Q: What does r2SCAN+U give for Sr2MnRhO6 (space group I4/m)?
A: The optical absorption per unit volume of a small spherical particle in water between 400 and 700 nm is 19 μm²/μm³ and the optical absorption per unit volume of a small spherical particle in water between 700 and 1350 nm is 11 μm²/μm³.

Task: estimate the r2SCAN result for Ca2Ag2Au15 (space group R-3m).
Answer: optical absorption per unit volume of a small spherical particle in water between 400 and 700 nm 30 μm²/μm³ and optical absorption per unit volume of a small spherical particle in water between 700 and 1350 nm 3.6 μm²/μm³

Task: estimate the r2SCAN result for ZrNi4Ge2 (space group P4_2/mnm).
Answer: optical absorption per unit volume of a small spherical particle in water between 400 and 700 nm 20 μm²/μm³ and optical absorption per unit volume of a small spherical particle in water between 700 and 1350 nm 4.7 μm²/μm³

Q: What does r2SCAN give for PdAu4Zn3 (space group I4/mmm)?
A: The optical absorption per unit volume of a small spherical particle in water between 400 and 700 nm is 22 μm²/μm³ and the optical absorption per unit volume of a small spherical particle in water between 700 and 1350 nm is 2.4 μm²/μm³.

Q: What does r2SCAN give for Mg3Zn2Ga2 (space group Immm)?
A: The optical absorption per unit volume of a small spherical particle in water between 400 and 700 nm is 7.9 μm²/μm³ and the optical absorption per unit volume of a small spherical particle in water between 700 and 1350 nm is 3.1 μm²/μm³.

Task: estimate the r2SCAN result for Zr4Ru5Al (space group P4/mmm).
Answer: optical absorption per unit volume of a small spherical particle in water between 400 and 700 nm 9.4 μm²/μm³ and optical absorption per unit volume of a small spherical particle in water between 700 and 1350 nm 4.6 μm²/μm³

Task: estimate the r2SCAN result for IrPt2 (space group P-3m1).
Answer: optical absorption per unit volume of a small spherical particle in water between 400 and 700 nm 9.4 μm²/μm³ and optical absorption per unit volume of a small spherical particle in water between 700 and 1350 nm 1.5 μm²/μm³

Q: What does r2SCAN give for Ta5W4Cu (space group P4/mmm)?
A: The optical absorption per unit volume of a small spherical particle in water between 400 and 700 nm is 13 μm²/μm³ and the optical absorption per unit volume of a small spherical particle in water between 700 and 1350 nm is 4.6 μm²/μm³.

Task: estimate the r2SCAN result for LaCuIn4 (space group Cmcm).
Answer: optical absorption per unit volume of a small spherical particle in water between 400 and 700 nm 13 μm²/μm³ and optical absorption per unit volume of a small spherical particle in water between 700 and 1350 nm 3.7 μm²/μm³

Q: What does r2SCAN give for La8ZnIn2 (space group C2/m)?
A: The optical absorption per unit volume of a small spherical particle in water between 400 and 700 nm is 15 μm²/μm³ and the optical absorption per unit volume of a small spherical particle in water between 700 and 1350 nm is 4.0 μm²/μm³.

Task: estimate the r2SCAN+rVV10 result for Ba2Pt4Bi3Sb (space group P-4m2).
Answer: optical absorption per unit volume of a small spherical particle in water between 400 and 700 nm 21 μm²/μm³ and optical absorption per unit volume of a small spherical particle in water between 700 and 1350 nm 7.4 μm²/μm³

Q: What does r2SCAN give for Sr4Au3Sn (space group Pmm2)?
A: The optical absorption per unit volume of a small spherical particle in water between 400 and 700 nm is 31 μm²/μm³ and the optical absorption per unit volume of a small spherical particle in water between 700 and 1350 nm is 9.0 μm²/μm³.

Q: What does r2SCAN give for Mn2Ni3Ga (space group P-3m1)?
A: The optical absorption per unit volume of a small spherical particle in water between 400 and 700 nm is 18 μm²/μm³ and the optical absorption per unit volume of a small spherical particle in water between 700 and 1350 nm is 8.7 μm²/μm³.

Q: What does r2SCAN give for YSc2Rh3 (space group P4/mmm)?
A: The optical absorption per unit volume of a small spherical particle in water between 400 and 700 nm is 23 μm²/μm³ and the optical absorption per unit volume of a small spherical particle in water between 700 and 1350 nm is 6.0 μm²/μm³.

Task: estimate the r2SCAN result for Sc4PtCu3 (space group P4/mmm).
Answer: optical absorption per unit volume of a small spherical particle in water between 400 and 700 nm 28 μm²/μm³ and optical absorption per unit volume of a small spherical particle in water between 700 and 1350 nm 8.3 μm²/μm³

Q: What does r2SCAN give for Mg6Pt2Au (space group P-3m1)?
A: The optical absorption per unit volume of a small spherical particle in water between 400 and 700 nm is 21 μm²/μm³ and the optical absorption per unit volume of a small spherical particle in water between 700 and 1350 nm is 3.1 μm²/μm³.

Task: estimate the r2SCAN result for PtSc6Se5 (space group C2/m).
Answer: optical absorption per unit volume of a small spherical particle in water between 400 and 700 nm 22 μm²/μm³ and optical absorption per unit volume of a small spherical particle in water between 700 and 1350 nm 8.6 μm²/μm³

Q: What does r2SCAN give for ZrTi4Cu (space group P4/mmm)?
A: The optical absorption per unit volume of a small spherical particle in water between 400 and 700 nm is 16 μm²/μm³ and the optical absorption per unit volume of a small spherical particle in water between 700 and 1350 nm is 3.8 μm²/μm³.

Task: estimate the r2SCAN result for VMnIr6 (space group P4/mmm).
Answer: optical absorption per unit volume of a small spherical particle in water between 400 and 700 nm 6.7 μm²/μm³ and optical absorption per unit volume of a small spherical particle in water between 700 and 1350 nm 2.8 μm²/μm³

Q: What does r2SCAN give for SrIrGa2 (space group Cmcm)?
A: The optical absorption per unit volume of a small spherical particle in water between 400 and 700 nm is 26 μm²/μm³ and the optical absorption per unit volume of a small spherical particle in water between 700 and 1350 nm is 6.0 μm²/μm³.

Task: estimate the r2SCAN result for Ce2Rh3Be (space group R-3m).
Answer: optical absorption per unit volume of a small spherical particle in water between 400 and 700 nm 9.7 μm²/μm³ and optical absorption per unit volume of a small spherical particle in water between 700 and 1350 nm 3.5 μm²/μm³

Q: What does r2SCAN give for Y3Ga2Sn3 (space group Cmcm)?
A: The optical absorption per unit volume of a small spherical particle in water between 400 and 700 nm is 12 μm²/μm³ and the optical absorption per unit volume of a small spherical particle in water between 700 and 1350 nm is 4.0 μm²/μm³.

Task: estimate the r2SCAN result for Mn7GeN2 (space group P4/mmm).
Answer: optical absorption per unit volume of a small spherical particle in water between 400 and 700 nm 17 μm²/μm³ and optical absorption per unit volume of a small spherical particle in water between 700 and 1350 nm 6.6 μm²/μm³

Task: estimate the r2SCAN result for Pd4BiSe (space group Imma).
Answer: optical absorption per unit volume of a small spherical particle in water between 400 and 700 nm 17 μm²/μm³ and optical absorption per unit volume of a small spherical particle in water between 700 and 1350 nm 5.4 μm²/μm³